Task: estimate the HSE06 on r2SCAN geometries result for a Zn atom (bonded to 4 O; 3.97 Å from the defect) at interstitial H (charge -1; as a hydroxyl; nearest metals In at 2.5 Å, Zn at 2.7 Å, Zn at 2.7 Å, Zn at 2.7 Å and Zn at 2.7 Å) in a-InGaZnO (In:Ga:Zn = 1:1:4) (remark: such values missed their lab check; a learned potential made the glass; metals trap two of the electrons, and in HSE06 such forms are almost never as stable as charge +1; includes a lasting rearrangement of the glass).
Answer: ⁶⁷Zn NMR quadrupolar coupling parameter C_Q -24.0 MHz

Q: What does RPBE//r2SCAN+rVV10 give for the reaction NMe2* → NMe* + CH3* (ligand's decomposition on a metal; following HNMe2 → NMe2* + H) on bare Ru(0001) (1.01 nm² cell) (remark: a lower path may exist)?
A: The activation energy is 1.43 eV and the reverse barrier is 2.22 eV.

Task: estimate the rev-vdW-DF2 result for NH2NH adsorbed on the Mo(110) surface precovered with 7.1 × 10^14 F atoms/cm² (slab area 1.12 × 10⁻¹⁴ cm² per cell) (remark: this method missed its lab check on clean surfaces; the layer rearranges into a higher form than its reference, and a lower one may exist).
Answer: ΔE_form (ref. NH3(g) and H2(g)) -0.12 eV and ΔE_ads relative to the clean surface (positive = weaker adsorption) 0.26 eV

Task: estimate the rev-vdW-DF2 result for the band of the wag of BH2 bonded to Si (one mode per cell) at the reacting site after the step BH3(g) → BH2* + H* (at an adatom and the nearest rest atom (bare Si and bare Si)) on clean Si(111)-2×2 with adatoms (1.5 nm² cell) (remark: the product may have lower forms).
Answer: harm. freq. 845 1/cm

Q: What does CCSD(T)//ωB97X-D3(BJ) give for the gas-phase reaction HfCl4 + Si(OCH3)(OSiH3)3 → Hf(CH3O)Cl3 + SiCl(OSiH3)3 (second reactant: a molecular model of a methoxy group; surface modeled: silica) (remark: not checked against measurements)?
A: The enthalpy of reaction at 298 K is 12.8 kJ mol⁻¹.

Task: estimate the PBEsol result for rock salt AlN with Sc on 45.8% of the cation sites (stress-free, one quasi-random Al26Sc22N48 cell) (remark: the same calculation in r2SCAN+rVV10 missed its lab check).
Answer: energy difference from the wurtzite phase, E − E_wurtzite -47.5 meV per formula unit

Task: estimate the r2SCAN ΔSCF on r2SCAN+rVV10 geometries result for a C atom (bonded to 2 H and 2 C; C-C 1.51 to 1.52 Å) of intact adsorbed BuSH on bare Rh(111) (coverage 1.01 per nm²) (remark: its lab check passed, but had no case like this; at best metastable, as a reacted form is lower).
Answer: binding energy of the C 1s photoemission line (zero at the Fermi level, calibrated using one measured line) 284.76 eV

Q: What does PBEsol on r2SCAN+rVV10 geometries give for a free-standing (110) film of 6 cation layers cut from tetragonal (P42/nmc) HfO2 (indexed on a 3.6 × 3.6 × 5.2 Å cell, with 1 × (3 O replaced by 2 N) on each face per 26 Å² cell) (remark: not checked against measurements)?
A: The E_rel of the parent crystal (reference: bulk monoclinic P21/c) is 134.8 meV per cation.

Q: What does r2SCAN give for an O atom (bonded to 1 In, 1 Ga and 1 Zn; 3.69 Å from the defect) at an O vacancy holding two H (charge +2; as one H on metal and a hydroxyl; the missing O was bonded to 2 In and 2 Zn; nearest metals Zn at 1.8 Å, In at 2.1 Å, In at 2.4 Å, Zn at 3.0 Å and Ga at 3.4 Å) in a-InGaZnO (In:Ga:Zn = 1:1:2) (remark: such values missed their lab check; a learned potential made the glass)?
A: The C_Q(¹⁷O) is 4.39 MHz and the EFG asymmetry parameter η is 0.26.

Task: estimate the r2SCAN result for O_Se–V_W in 2H-WSe2 (2H polytype, at the measured lattice, charge 0, Cs symmetry, atom: the defect's O, with 2 W as neighbours) (remark: the ground state's spin is unsure).
Answer: bond angle θ(W-O-W) 99 deg

Task: estimate the a mean-field microkinetic model on optB88-vdW//rev-vdW-DF2 (worse than guessing on published processes) result for thermal ALD of TiSi2 on Si-terminated C54-TiSi2(111) from Ti(N(CH3)2)4, then SiH3Cl (doses: 10 Pa for 2 s then 100 Pa for 10 s, with 5 s purges) (remark: this model missed its lab check; growth from the precursor alone may be false; the model has no sink for the precursor's carbon, so any that stays limits growth; saturation is unsure, as dense layers rebuild the surface; no growth of TiSi2, with solid SiC favoured; that may be false, as this functional puts deposition too far uphill; the precursor alone deposits more if its residues can form a compound).
Answer: net Si deposition per ALD cycle at 200 °C 0.023 atoms/nm², net Ti deposition per ALD cycle at 200 °C 0.011 atoms/nm², net Si deposition per ALD cycle at 300 °C 0.021 atoms/nm², net Ti deposition per ALD cycle at 300 °C 0.010 atoms/nm², net Si deposition per ALD cycle at 400 °C 0.035 atoms/nm² and net Ti deposition per ALD cycle at 400 °C 0.017 atoms/nm²

Q: What does PBEsol give for C (space group No. 227) (sheared along [100] on (001), cell otherwise free to relax) (remark: past the first instability in r2SCAN)?
A: The shear stress (true) at 31.5% applied shear strain is 134.3 GPa, the shear stress (true) at 35% applied shear strain is 136.7 GPa, the shear stress (true) at 38.5% applied shear strain is 135.7 GPa and the shear stress (true) at 42% applied shear strain is 129.1 GPa.

Task: estimate the HISS + transition-state theory with a kT/h prefactor result for a Si dangling bond (backed by three Si, a centre of the Pb family) near the interface of SiO2 on Si(110) (0.9 Å into the Si from interface 1, total charge 0, reaction: Si• + NH3 → Si-NH2 + H) (remark: one path at one site in one model; the released atom ends up bonded, not free; an end point may not be fully relaxed; more than one step, with one saddle converged; not checked against measurements).
Answer: log10 of the backward rate constant in s⁻¹, including ZPE correction, at 125 °C 4.9 and log10 of the backward rate constant in s⁻¹, including ZPE correction, at 400 °C 8.4

Task: estimate the HSE06-D3(BJ)//r2SCAN+rVV10 result for the etch step (*O)3Si(CH3) + HF(g) + H2O(g) → (*O)3SiF + CH4(g) + H2O(g) (HF replacing CH3, with H2O as the proton's relay) on amorphous SiO2 with 4.1 Si-CH3 per nm² (at a site where one Si atom starts bonded to O at 1.62, O at 1.64, O at 1.67, C at 1.85 Å, 1.45 nm² cell) (remark: r2SCAN+rVV10 missed its lab check on barriers; a lower path may exist; may include the release of crowding strain; one patch of a glass that a learned potential made; one site of one small amorphous model).
Answer: activation energy from the adsorbed state 2.42 eV, transition-state energy relative to the separated reactants 1.46 eV and reverse barrier from the adsorbed products 3.41 eV

Task: estimate the transition-state theory on r2SCAN+rVV10 (no better than guessing on published processes) result for the initial uptake of tetrakis(ethylmethylamido)hafnium after the inhibitor butanal (100 Pa; a full layer wherever it stays) on bare W(110) versus amorphous Si3N4 with 4.3 NH2 and 4.3 NH per nm² (precursor at 10 Pa) (remark: this method missed its lab check on sticking probabilities; first steps on ideal surfaces, not a film's selectivity; one patch of a glass that a learned potential made; the slab has a lower form; this approach missed its lab check on selectivity; uptake on W(110) may be too high).
Answer: log10 of the uptake rate ratio of W(110) to Si3N4 at 150 °C -24.8, log10 of the uptake rate ratio of W(110) to Si3N4 at 250 °C -20.7 and log10 of the uptake rate ratio of W(110) to Si3N4 at 350 °C -17.7

Task: estimate the ωB97M-V//ωB97X-D3(BJ) result for the gas-phase dissociative electron attachment e⁻ + ZnEtCl → ZnEt + Cl⁻ (remark: not checked against measurements).
Answer: thermochemical threshold at 0 K 1.07 eV

Task: estimate the r2SCAN result for the point defect Ru_Ga in zinc-blende GaP.
Answer: nearest-neighbor Ru-P distance (charge state -2) 2.25 Å and off-center displacement of Ru (charge state -2) 0.18 Å

Task: estimate the r2SCAN+rVV10 with HSE06 band edges result for the point defect Ru_i in γ-InSe (remark: a lower state may be missing; a charge may not be stable).
Answer: lowest charge state that is stable -1 e

Q: What does HSE06 ΔSCF on r2SCAN geometries give for the point defect O_i in diamond-cubic Ge (at the measured lattice, charge 0, atom: Ge with 1 O at 1.79 Å and 3 Ge at 2.42 to 2.43 Å, 1.8 Å from the defect) (remark: such values missed their lab check; one k-point can split like atoms by about 0.3 eV; it made Ge-O's shifts about four times too small; r2SCAN's shift here is over 25% off that measured for like bonds)?
A: The Ge 2p core-electron binding energy shift (ΔCEBE) relative to the pristine lattice is 0.19 eV.

Q: What does rev-vdW-DF2//r2SCAN+rVV10 give for BF3 adsorbed on hydroxylated hexagonal La2O3(0001), with 10.0 OH per nm² (coverage 0.83 per nm², intact) (remark: not checked against measurements; one of several forms of this termination; the surface is metastable, as it has a lower form)?
A: The adsorption energy, negative when adsorption is favourable is -2.20 eV.

Task: estimate the a mean-field microkinetic model on rev-vdW-DF2 (worse than guessing on published processes) result for thermal ALD of Cu on Cu(111) from Cu(dmap)2, then SiH4 (doses: 10 Pa for 2 s then 100 Pa for 10 s, with 5 s purges, dmap: 1-dimethylamino-2-propoxide) (remark: this model missed its lab check; depends on steps whose barriers are unknown; the precursor already loosens a ligand as it lands; the model has no sink for the precursor's carbon, so any that stays limits growth; unlimited, CVD-like growth from an endless supply of gas, with solid Si favoured).
Answer: net Cu deposition per ALD cycle at 100 °C 1000 atoms/nm², net Cu deposition per ALD cycle at 200 °C 14000 atoms/nm², net Cu deposition per ALD cycle at 300 °C 130000 atoms/nm² and net Cu deposition per ALD cycle at 400 °C 120000 atoms/nm²

Task: estimate the r2SCAN-D4//ωB97X-D3(BJ) result for the gas-phase addition reaction of MoO2Cl2 with SiH4 giving Mo(SiH3O)(OH)Cl2 (remark: not checked against measurements).
Answer: enthalpy of the singlet transition state relative to the separated reactants at 298 K 150.3 kJ mol⁻¹

Task: estimate the PBEsol ΔSCF on r2SCAN geometries result for C_N–C_Si in β-Si3N4 (space group No. 176) (charge -3, on the N site with 3 Si at 1.73 to 1.74 Å, atom: C with 1 C at 1.37 Å, 1 N at 1.46 Å and 1 Si at 1.97 Å, part of the defect) (remark: such values missed their lab check).
Answer: C 1s core-level shift with respect to C_Si in the 0 charge state -6.08 eV

Task: estimate the r2SCAN+rVV10 result for SiF4/fluorinated β-Ga2O3(010) (F_t 2.9 nm⁻², F_br 8.7 nm⁻²) (non-dissociative adsorption, θ = 0.73 nm⁻²) (remark: the surface is metastable, as it has a lower form).
Answer: adsorbate net charge from Bader analysis 0.01 e and adsorption-induced vacuum level shift -0.20 eV

Q: What does HSE06 on r2SCAN geometries give for a Zn atom (bonded to 4 O; 2.81 Å from the defect) at interstitial H (charge -1; as a hydroxyl; nearest metals Ga at 2.3 Å, Zn at 2.5 Å, Ga at 2.8 Å, Zn at 2.8 Å and Ga at 2.9 Å) in amorphous In-Ga-Zn oxide (In:Ga:Zn = 1:3:2) (remark: such values missed their lab check; a learned potential made the glass; metals trap two of the electrons, and in HSE06 such forms are almost never as stable as charge +1; the sign means little, as η is near 1)?
A: The ⁶⁷Zn NMR quadrupolar coupling parameter C_Q is -27.1 MHz.

Q: What does r2SCAN give for an O atom (bonded to 1 In and 3 Zn; 3.92 Å from the defect) at interstitial H (charge -1; as H on metal; nearest metals Zn at 1.6 Å, In at 2.1 Å, Zn at 2.1 Å, Ga at 3.0 Å and In at 3.2 Å) in low-density amorphous InGaZnO4 (4.75 g/cm³) (remark: such values missed their lab check; a learned potential made the glass; usually not the lowest form at this charge)?
A: The C_Q(¹⁷O) is 2.28 MHz and the EFG asymmetry parameter η is 0.56.

Q: What does CCSD(T)//PBE0-D3(BJ) give for the gas-phase reaction SiMe3(NMe2) + HF → SiMe2F(NMe2) + CH4 (remark: not checked against measurements; the barrier from the reactants' complex may be much higher)?
A: The ΔH‡ (298 K), one step, relative to separated reactants is 135.9 kJ mol⁻¹.

Task: estimate the optB88-vdW//r2SCAN+rVV10 result for the reaction Si-H* + PH3 → Si-PH2* + H2 on Si0.5Ge0.5(100)-(2×1), with one H on each dimer atom (1.22 nm² cell) (remark: not checked against measurements; one random arrangement of the alloy).
Answer: reaction energy to the adsorbed products, relative to the separated reactants -0.39 eV, ΔE_rxn (separated reactants → separated products) -0.34 eV and product desorption energy 0.05 eV

Q: What does r2SCAN+rVV10 give for a bilayer of MoSSe (S-Mo-Se from the bottom) on MoSSe (Se-Mo-S from the bottom) with its upper layer shifted 5/12 of the cell's long diagonal from AbA AbA stacking (sites lettered from the bottom, anions in capitals, AbA BcB is at 1/3) (remark: not checked against measurements)?
A: The energy relative to AbA BcB stacking is 9.01 meV per unit cell, the vdW gap d_vdW (atomic plane to atomic plane) is 3.131 Å and the electrostatic potential offset between vacuum plateaus (top minus bottom) is -41.9 mV.

Q: What does r2SCAN+rVV10 with HSE06 band edges give for the point defect Cr_i in ordered In0.75Al0.25As (space group No. 215) (ordered alloy, under the most favorable growth conditions for the defect, Δμ_Cr = -0.08 eV relative to the elemental phase) (remark: a lower state may be missing; not checked against measurements)?
A: The energy of formation for net charge +2 with the electron chemical potential at the VBM is 0.58 eV, the energy of formation for net charge +1 with the electron chemical potential at the VBM is 0.70 eV and the defect formation energy E^f for a mid-gap Fermi level is 1.22 eV.

Task: estimate the r2SCAN+rVV10//rev-vdW-DF2 result for an adlayer of TiCp on Al-terminated Al3Ti(110) (slab area 1.4 × 10⁻¹⁴ cm² per cell) (remark: not checked against measurements).
Answer: E_f per adsorbate at 0.7 nm⁻² (average, referenced to Ti(s), CH4(g) and H2(g)) 4.30 eV, E_f per adsorbate at 2.1 nm⁻² (average, referenced to Ti(s), CH4(g) and H2(g)) 4.42 eV and E_f per adsorbate at 3.6 nm⁻² (average, referenced to Ti(s), CH4(g) and H2(g)) 4.63 eV

Task: estimate the one-shot HSE06 on r2SCAN+rVV10 orbitals and geometries result for a substrate-free HfO2 film 6 cation layers thick, cut parallel to the (101) plane of the tetragonal P42/nmc crystal (indexing cell: 3.6 × 3.6 × 5.2 Å, surfaces: bare, defects per 45 Å² cell: 2 Nd_Hf and 1 V_O, dopant position: second cation layer) (remark: not checked against measurements; the doped film is only metastable; the k-mesh can miss a band edge; 4f levels left out).
Answer: vacuum level on the side nearer the dopants minus the valence band edge energy 6.55 eV, ionization energy (IE) on the side opposite the dopants 7.90 eV, electron affinity (EA) at the face closest to the dopants 1.74 eV, EA (far face) 3.09 eV and theoretical bandgap (counting any surface states) 4.82 eV